Simulation summary

We ran r2SCAN ΔSCF on r2SCAN+rVV10 geometries on a surface S atom (bonded to H and Zn, and to In of the adsorbate; donating an H bond to S; 0.1 Å below the adsorbate-free surface's top heavy atom; one of 2 alike) beside the adsorbed product of the step S-H* + InMe3 → S-InMe2* + CH4 on zinc-blende ZnS(110), with one H2S for each top Zn, a third of them split into SH and H (coverage 0.82 per nm²) (remark: its lab check passed, but had no case like this; the surface is metastable, as it has a lower form; the product may have lower forms) and found that its S 2p3/2 BE (vs. E_vac of the adsorbate-free surface, one-point calibration to experiment) is 167.06 eV, its S 2p3/2 core-level shift with respect to the substrate line is 0.69 eV, its initial-state contribution to the S 2p3/2 core-level shift relative to the substrate peak is 0.15 eV and its final-state component of the S 2p3/2 CLS (referenced to the substrate line) is 0.54 eV.